DFT results

Within hybrid DFT (HSE06), Pt on Si's site next to Se on Si's site in diamond cubic Si (Fd-3m) (charge 0, spin 1, about C3v symmetry, nucleus: Si with 3 Si at 2.34 to 2.36 Å and 1 Se at 2.42 Å, 3.92 Å from the atom with the most spin, mean of 3 alike) (remark: the ground state is unsure; sensitive to the k-mesh) is found to have an integrated spin magnetization in the atom's Voronoi volume of 0.017 electrons, a PAW-sphere s spin population of the atom of 0.001 electrons, a net p-electron spin within the atom's projector augmented-wave sphere of 0.004 electrons and a d contribution to the site's PAW-sphere spin magnetisation of 0.001 electrons.